Simulation summary

A15 triniobium tin (biaxially strained by +1.5% in the (001) plane, cell otherwise fixed) was studied in r2SCAN (remark: doubtful), where its strain energy equals 6.459 meV atom⁻¹.
Within PET-MAD-S 1.6 (machine-learned potential), wurtzite aluminum nitride (+1.5% [1-100] uniaxial strain) is found to have a strain energy of 2.459 meV atom⁻¹ and a uniaxial normal stress (compression negative) of 4.961 GPa.
clausthalite (lead selenide) ((111) in-plane biaxial strain of -1%) was studied in PBE, where its strain energy equals 1.361 meV atom⁻¹ and its mean in-plane stress (negative in compression) equals -0.725 GPa.
C2HfSi [P-4m2] (uniaxial [100] strain of -3%, laterally clamped) was studied in LDA, where its strain energy equals 12.89 meV atom⁻¹ and its uniaxial normal stress (compression negative) equals -11.17 GPa.
alpha-alane ((10-10) in-plane biaxial strain of -1%) was studied in r2SCAN, where its strain energy equals 0.757 meV atom⁻¹ and its mean in-plane stress (negative in compression) equals -1.295 GPa.
β-cristobalite silica [I-42d] (-1% [001] uniaxial strain) was studied in PET-OMAD-S+D3(BJ) (machine-learned potential), where its strain energy equals 0.288 meV atom⁻¹ and its uniaxial normal stress (compression negative) equals -0.643 GPa.
RuO2 [P42/mnm] (+1% uniaxial strain along [001]) was studied in GFN1-xTB (tight binding), where its strain energy equals 0.750 meV atom⁻¹ and its uniaxial normal stress (compression negative) equals 2.557 GPa.
boron nitride [P-6m2] ((0001) in-plane biaxial strain of -1%) was studied in GFN1-xTB (tight binding), where its strain energy equals 6.399 meV atom⁻¹ and its mean in-plane stress (negative in compression) equals -11.35 GPa.
AlB2-type titanium diboride [P6/mmm] (biaxially strained by -4.5% in the (0001) plane, cell otherwise fixed) was studied in PET-MAD-S 1.6 (machine-learned potential), where its strain energy equals 70.23 meV atom⁻¹ and its mean in-plane stress (negative in compression) equals -32.36 GPa.
B2 ruthenium aluminide [Pm-3m] ((001) in-plane biaxial strain of +2.4%) was studied in optB88-vdW (remark: doubtful), where its strain energy equals 14.16 meV atom⁻¹.
NaO2Tl [R-3m] ((0001) in-plane biaxial strain of -1%) was studied in PBEsol, where its strain energy equals 1.979 meV atom⁻¹ and its mean in-plane stress (negative in compression) equals -2.166 GPa.
calcium cyanamide [R-3m] (biaxially strained by +1.5% in the (0001) plane, cell otherwise fixed) was studied in PET-MAD-S 1.6 (machine-learned potential), where its strain energy equals 2.466 meV atom⁻¹ and its mean in-plane stress (negative in compression) equals 1.714 GPa.
Within LDA, Al3BN2P2 [P-4m2] (uniaxial [001] strain of +2.4%, laterally clamped) is found to have a strain energy of 4.882 meV atom⁻¹ and a uniaxial normal stress (compression negative) of 5.248 GPa.
Within r2SCAN, cristobalite-type boron arsenate ((001) in-plane biaxial strain of +0.5%) is found to have a strain energy of -0.007 meV atom⁻¹ and a mean in-plane stress (negative in compression) of 0.367 GPa.
Al2As3B [I-4m2] ((110) in-plane biaxial strain of -1%) was studied in PBEsol+D3(BJ), where its strain energy equals 1.696 meV atom⁻¹ and its mean in-plane stress (negative in compression) equals -1.434 GPa.
L12 ScAl3 [Pm-3m] (-4.5% biaxial strain in the (110) plane) was studied in PET-OMAD-S (machine-learned potential), where its strain energy equals 45.32 meV atom⁻¹ and its mean in-plane stress (negative in compression) equals -10.22 GPa.